First-principles data

Compound & Symmetry & System & Method & Remark & Result \\
\hline
rutile stannic oxide & P42/mnm, #136 & Sn vacancy adjacent to the O vacancy, charge -2, atom: Sn with 6 O at 1.94 to 2.16 Å, 3.0 Å from the defect & r2SCAN & - & ground-state q_Bader(Sn) 2.57 e; change in Sn Bader charge relative to the perfect crystal -0.01 e \\
Zr-N scission by HCl at an oxidized Zr nitride surface (aqueous, cluster model ZrF3-NHZr(OH)3) & - & 3 further explicit waters, etchant at 1 mol/L, its parts already together, a path on which the metal first binds the new group & PBE0-D3(BJ)/SMD//B3LYP-D4 & this method missed its lab check; the change with temperature is unreliable; the metal has fewer neighbors than in many solids, so may react far more easily than its film; the metal may hold too few waters; ωB97M-V's barriers on metals are below measured ones; forms with a further bridge, which can be much lower, were left out & log10 of the reaction rate per bond in 1/s from the Eyring equation at 80 °C with the preassociated etchant complex at 1 M 4.3 \\
reaction HI* + Cl* → HCl* + I* on Mo(110) & - & - & optB88-vdW//rev-vdW-DF2 & not checked against measurements & surface reaction energy ΔE, each adsorbate in its own cell 0.03 eV \\
amorphous ZrO2 network & - & reaction Zr-O + H2 → Zr-H + H-O of one molecule with one Zr-O bond, at one 2.01 Å bond picked for a low transition state, with the attacked Zr bonded to 7 O, and the leaving O to 2 Zr at an angle of 150° to the bond & PBE0-D3(BJ) on r2SCAN+rVV10 geometries & barely checked against measurements; a learned potential made the glass; other bonds change too; probably about 0.2 eV too low, to judge by coupled cluster on molecules; the search is unsure in glasses with a metal; the attacked bond doesn't fully break & energy of the activated complex relative to the free gas and the bare glass 0.87 eV; activation energy relative to the molecule's lowest-energy state next to the bond 0.64 eV \\
single Li adatom on substrate-free graphene with a Stone-Wales defect & - & - & rev-vdW-DF2 on r2SCAN+rVV10 geometries & not checked against measurements & penetration barrier through the sheet from the landing site 3.29 eV \\
clean ruthenium (0001) surface & - & dicarbonyl(cyclopentadienyl)(ethyl)ruthenium adsorbed on a full inhibitor layer of acetic acid (bound by AcOH → C2H3O2* + ½ H2; 7.6 per nm²), 1.57 nm² cell & optB88-vdW//r2SCAN+rVV10 & not checked against measurements & ΔE_ads for the molecularly adsorbed state (negative = stable) -0.60 eV \\
the gas-phase reaction Hf(CH3)2Cp2 + HOSiH2OSiH2OH → Hf(OSiH2OSiH2OH)(CH3)Cp2 + CH4 & - & second reactant: a molecular model of a pair of neighbouring silanols; surface modeled: silica & ωB97X-D3(BJ) & - & interatomic distance R(Hf-O) of the newly created bond in the first product 1.98 Å; MBO of the newly formed Hf–O bond in product 1 0.94; interatomic distance R(H-O) of the newly created bond in the first product 0.97 Å; MBO of the newly formed H–O bond in product 1 0.91; partial atomic charge (Hirshfeld) on Hf in product 1 0.59 e; H-C distance (new bond, second product) 1.10 Å \\
Mg-doped, O-deficient tetragonal Hf0.5Zr0.5O2 (P42/nmc) with Mg on 3.12% of cation sites and compensating vacancies on 1.56% of O sites & - & clamped to the polar phase's (111) plane at -2% biaxial strain, in its own lowest orientation, one quasi-random Zr16Hf15MgO63 cell & LDA & not checked against measurements; the tetragonal cell is distorted, and is tetragonal only on average & tr(ε∞)/3 5.26 \\
ordered Hf0.5Zr0.5O2 & Pc, #7 & interstitial H adjacent to F substituting for O, polar orthorhombic phase, Hf and Zr in alternate (001) planes, charge 0, on the O site with 2 Zr at 2.04 to 2.16 Å and 1 Hf at 2.13 Å, atom: F with 2 Hf at 2.13 to 2.75 Å, 2 Zr at 2.15 to 2.52 Å and 6 O at 2.47 to 2.71 Å, part of the defect & HSE06 ΔSCF on r2SCAN geometries & such values missed their lab check, which had only other elements & F 1s XPS chemical shift vs. F on the O site (q = +1) -0.59 eV \\
wurtzite AlN & P63mc & Ru on Al's site, charge +1 & PBEsol & from a small supercell, whose images affect the defect strongly & Ru self-force constant along the softest principal axis 12.1 eV/Å²; Ru self-force constant in the principal direction of intermediate stiffness 27.7 eV/Å²; largest eigenvalue of the on-site force-constant matrix of Ru 27.7 eV/Å² \\
cobalt disilicide & Fm-3m, #225 & 0.2 at.% excess Si & PBEsol + dilute-defect thermodynamics & the same calculation in r2SCAN missed its lab check on diffusion in compounds & Q_eff (E_f + Em) for diffusion via Co vacancies at 300 °C 2.93 eV; Q_eff (E_f + Em) for diffusion via Si vacancies at 300 °C 4.42 eV; effective activation energy for diffusion via the Si antisite-vacancy pair at 300 °C (formation + migration) 2.56 eV; Q_eff for diffusion via divacancies at 300 °C, E_f + Em 3.84 eV; total effective activation energy Q for diffusion by Co_i at 300 °C, sum of interstitial formation and migration terms 3.47 eV; total effective activation energy Q for diffusion by Si_i at 300 °C, sum of interstitial formation and migration terms 3.80 eV \\
surface reaction NH3(ads) + O(ads) → NH2(ads) + OH(ads) on Rh(111) & - & - & harmonic transition-state theory on RPBE//rev-vdW-DF2 & - & log10 of the reverse rate coefficient in s⁻¹ per surface site at 300 °C, for unit coverages of the reacting species 9.2 \\
monoclinic (P21/c) ZrO2 with Ba on 6.25% of the cation sites and compensating vacancies on 3.12% of the O sites & - & clamped to the polar phase's (001) plane at +2% biaxial strain, in its own lowest orientation, one quasi-random Zr30Ba2O62 cell & r2SCAN+rVV10 & - & cell volume per cation 35.68 Å^3; average in-plane stress (positive = tensile, negative = compressive) -1.6 GPa \\
formation of the TiF2⁺/F⁻ ion pair in electron collisions with free TiF3 molecules & - & - & r2SCAN-D4//ωB97X-D3(BJ) & not checked against measurements & reaction threshold energy from thermochemistry at 0 K 11.04 eV \\
SiMe3(NMe2) adsorbed on W(110), with half a layer of O in threefold hollows (2×1) & - & coverage 0.88 per nm², intact & r2SCAN+rVV10 & - & total Bader charge summed over the adsorbate atoms, net of nuclear charge 0.07 e; adsorption-induced work function change -0.65 eV \\
rutile TiO2 with 2 Y for Ti and 1 O vacancy in 8 formula units & - & lowest arrangement found, (110) film clamped to the lattice of IrO2, space group Cm & DD-PBE0 on r2SCAN+rVV10 geometries & not checked against measurements; the rutile cell is partly reconstructed; for one orientation of the dopants & theoretical energy gap 4.37 eV \\